Simulation summary

monoclinic Sn2Si4C5Ge (Pm, no. 6) / r²SCAN / smallest first-neighbour distance of tin 2.119 angstrom / longest center-to-vertex distance in the Sn coordination polyhedron 2.431 angstrom
monoclinic ordered Sn0.75Ge0.25Se (Pm, no. 6) / r2SCAN+rVV10 / smallest first-neighbour distance of tin 2.732 angstrom / longest center-to-vertex distance in the Sn coordination polyhedron 2.796 angstrom
monoclinic tin platinum selenide SnPtSe4 (P2/m, no. 10) / r2SCAN+D3(BJ) / smallest first-neighbour distance of tin 2.673 angstrom / longest center-to-vertex distance in the Sn coordination polyhedron 2.706 angstrom
TiSn3S8 (Pm) / PBE+D3(BJ) / smallest first-neighbour distance of tin 2.540 angstrom / longest center-to-vertex distance in the Sn coordination polyhedron 2.663 angstrom
monoclinic Ag-Ni-Sn compound Ag5NiSn2 (Pm, no. 6) / GGA-PBEsol / smallest first-neighbour distance of tin 2.757 angstrom / longest center-to-vertex distance in the Sn coordination polyhedron 3.081 angstrom
monoclinic tin antimonide Sn5Sb (Cm, no. 8) / GGA-PBE / smallest first-neighbour distance of tin 3.062 angstrom / longest center-to-vertex distance in the Sn coordination polyhedron 3.248 angstrom
monoclinic lead tin sulfide PbSnS2 (Cm, no. 8) / GGA-PBEsol / smallest first-neighbour distance of tin 2.846 angstrom / longest center-to-vertex distance in the Sn coordination polyhedron 2.928 angstrom
WSnS2Te2 (Cm) / PBE+D3(BJ) / smallest first-neighbour distance of tin 2.546 angstrom / longest center-to-vertex distance in the Sn coordination polyhedron 2.565 angstrom
monoclinic Ag-Cu-Ni-Sn compound Ag2Cu3NiSn2 (Pm, no. 6) / GGA-PBE / smallest first-neighbour distance of tin 2.657 angstrom / longest center-to-vertex distance in the Sn coordination polyhedron 3.106 angstrom
monoclinic ordered Sn0.25Ge0.375Si0.375 (Cm, no. 8) / GGA-PBEsol / smallest first-neighbour distance of tin 2.541 angstrom / longest center-to-vertex distance in the Sn coordination polyhedron 2.766 angstrom
monoclinic copper tin zinc oxide CuSnZn2O4 (C2/m, no. 12) / GGA-PBE / smallest first-neighbour distance of tin 2.125 angstrom / longest center-to-vertex distance in the Sn coordination polyhedron 2.135 angstrom
monoclinic Ge9SnSi2 (Cm, no. 8) / r²SCAN / smallest first-neighbour distance of tin 2.574 angstrom / longest center-to-vertex distance in the Sn coordination polyhedron 2.605 angstrom